crystal; space group; theory; formation energy per atom [eV per atom]
PbCd3Te4; Cm; DFT (LDA); -0.28
PbSnCu4S6; Cm; DFT (r2SCAN); -0.40
cadmium germanium nitride; I-42d; DFT-PBEsol; -0.07
LaKFr2I6; Fm-3m; PET-MAD-S 1.6 (machine-learned potential); -1.89
LuYSi2O7; C2; mBEEF; -3.56
KSeO4; P-1; DFT (r2SCAN); -1.02
GaCu2; P-3m1; PET-OMAD-S (machine-learned potential); -0.10
AgAlTe2; Pmn21; MS1; -0.33